Simulation summary

LaNbO$_{3}$ (Pnma) by r2SCAN -> crystallographic density D$_{x}$ 6.89 g cm⁻³, energy above the lowest-energy combination of other phases 171 meV per atom, E$_{coh}$ 6.84 eV atom⁻¹
CuCd2O3 (C2/c) by r²SCAN+U -> crystallographic density D$_{x}$ 7.66 g cm⁻³
Al$_{3}$Bi$_{4}$Ta$_{3}$ (Cm) by r²SCAN+rVV10 -> crystallographic density D$_{x}$ 10.06 g cm⁻³, energy above the lowest-energy combination of other phases 86 meV per atom, E$_{coh}$ 4.75 eV atom⁻¹, density of states at the Fermi level 0.53 per eV per atom
BaSn2 (P-3m1) by r2SCAN -> crystallographic density D$_{x}$ 5.76 g cm⁻³, energy above the lowest-energy combination of other phases -51 meV per atom, E$_{coh}$ 3.52 eV atom⁻¹, density of states at the Fermi level 0.04 per eV per atom
Ru4C (R-3m), no spin by r2SCAN -> crystallographic density D$_{x}$ 11.46 g cm⁻³, E$_{coh}$ 6.44 eV atom⁻¹, density of states at the Fermi level 0.64 per eV per atom
Mn$_{5}$Nb$_{2}$Ti$_{3}$ (R3m) by r2SCAN -> crystallographic density D$_{x}$ 6.61 g cm⁻³, E$_{coh}$ 4.32 eV atom⁻¹, density of states at the Fermi level 0.838 per eV per atom
FeN$_{2}$W (P6$_{3}$/mmc) by r2SCAN -> crystallographic density D$_{x}$ 11.32 g cm⁻³, energy above the lowest-energy combination of other phases -10 meV per atom, E$_{coh}$ 5.96 eV atom⁻¹
Be$_{3}$CsF$_{9}$Mg (P$\bar{6}$c2) by r2SCAN -> crystallographic density D$_{x}$ 3.07 g cm⁻³, energy above the lowest-energy combination of other phases -7 meV per atom, E$_{coh}$ 5.11 eV atom⁻¹
ZrSi2S6 (C2/c) by r²SCAN+rVV10 -> crystallographic density D$_{x}$ 2.72 g cm⁻³, energy above the lowest-energy combination of other phases 12 meV per atom, E$_{coh}$ 4.87 eV atom⁻¹
GeW$_{2}$ (P4/nmm) by r2SCAN -> crystallographic density D$_{x}$ 15.80 g cm⁻³, energy above the lowest-energy combination of other phases 77 meV per atom, E$_{coh}$ 6.53 eV atom⁻¹, density of states at the Fermi level 0.22 per eV per atom
SrTiO2(TeO3) (P-1) by r2SCAN -> crystallographic density D$_{x}$ 4.80 g cm⁻³, energy above the lowest-energy combination of other phases 87 meV per atom, E$_{coh}$ 5.36 eV atom⁻¹
HfLaO$_{5}$Sc (C2/m) by r2SCAN -> crystallographic density D$_{x}$ 6.78 g cm⁻³, energy above the lowest-energy combination of other phases 59 meV per atom, E$_{coh}$ 7.36 eV atom⁻¹
GeOS$_{4}$V$_{3}$ (P$\bar{1}$) by r²SCAN+rVV10 -> crystallographic density D$_{x}$ 4.10 g cm⁻³, energy above the lowest-energy combination of other phases 122 meV per atom, E$_{coh}$ 5.02 eV atom⁻¹, density of states at the Fermi level 0.16 per eV per atom
CdCo$_{2}$LiMn$_{4}$S$_{8}$ (P$\bar{4}$2m) by r2SCAN -> crystallographic density D$_{x}$ 3.59 g cm⁻³, energy above the lowest-energy combination of other phases 43 meV per atom, E$_{coh}$ 3.94 eV atom⁻¹, density of states at the Fermi level 0.42 per eV per atom
Rh$_{2}$SeSi$_{2}$ (P2$_{1}$) by r²SCAN+rVV10 -> crystallographic density D$_{x}$ 7.22 g cm⁻³, energy above the lowest-energy combination of other phases 61 meV per atom, E$_{coh}$ 5.48 eV atom⁻¹, density of states at the Fermi level 0.20 per eV per atom
Ag$_{2}$HfO$_{5}$Si (Pna2$_{1}$) by r2SCAN -> crystallographic density D$_{x}$ 6.96 g cm⁻³, energy above the lowest-energy combination of other phases 51 meV per atom, E$_{coh}$ 5.74 eV atom⁻¹